Computed values

Ca1 N1 O2 Ta1 in I4/mcm by DFT-HSE06 → length of lattice vector a 5.460 angstrom, unit cell dimension c 8.130 angstrom, mass density 7.319 g/cm³, mean NN distance 2.102 angstrom, minimum nearest-neighbour distance 2.007 angstrom
Bi2 Hf4 P1 Sb1 in P-3m1 by MACE-MPA-0 (machine-learned potential) → formation enthalpy -0.52 eV per atom
(110) Er1 Tl1 surface in Pm-3m, 5.3 Å thick by DFT-PBEsol → E<sub>surf</sub> 0.83 J m⁻²
Au8 Ga2 Sc1 in C2/m by HISS → average DOS within approximately ±0.4 eV of the Fermi level 0.211 states/eV per atom
(101) Ga5 La4 Y1 surface in P4/mmm, 10.8 Å thick by DFT-HSE06 → workfunction 3.20 eV
gallium tantalate (GaTaO<sub>4</sub>) in Pbcn by DFT-PBEsol → lowest optical phonon frequency at Γ (imaginary shown as negative) 81.80 1/cm
Pt3 S8 Sn1 in P2/m by HSE06+D3 → computed electronic band gap 1.90 eV
NbW2Mo in Immm by DFT-r2SCAN → Debye temperature from elastic constants 384.3 K